{"compound": "BaGe4O9", "space_group": "P321", "method": "r2SCAN", "linear thermal expansion coefficient αa at room temperature [ppm/°C]": 5.3, "thermal expansion coefficient along the b axis at room temperature [ppm/°C]": 5.3, "αc(300 K) [ppm/°C]": 5.0}
{"compound": "Nb4O5", "space_group": "P4_2/nmc", "method": "r2SCAN", "linear thermal expansion coefficient αa at room temperature [ppm/°C]": 5.5, "thermal expansion coefficient along the b axis at room temperature [ppm/°C]": 5.5, "αc(300 K) [ppm/°C]": 5.5}